{"compound": "Sr2CaPdPt8", "space_group": "R-3m, rhombohedral", "method": "DFT-r2SCAN", "imaginary part of the interband dielectric function at 0.5 eV": 65, "imaginary part of the interband dielectric function at 0.75 eV": 39, "imaginary part of the interband dielectric function at 1 eV": 43, "imaginary part of the interband dielectric function at 1.25 eV": 31, "imaginary part of the interband dielectric function at 1.5 eV": 38, "imaginary part of the interband dielectric function at 2 eV": 20}
{"compound": "Ca4PdAu2", "space_group": "R-3m", "method": "DFT-r2SCAN", "λ_dip (reflectance) [nm]": 430, "reflectivity at the dip wavelength [%]": 47}
{"compound": "MnP4O11", "space_group": "P21/c", "method": "r2SCAN+U", "computed V(∂Eg^dir/∂V) [eV]": 3.10, "slope of ln(magnetic moment) vs. ln(volume)": 0.01, "incompressibility K [GPa]": 33.4}
{"compound": "C5H4NO3PSn", "space_group": "P21/c", "method": "r2SCAN+rVV10", "me* (6° from [100]) [m_0]": 4.5, "me*[010] [m_0]": 8.8, "electron effective mass at 6° from the normal to the ab plane [m_0]": 9.6}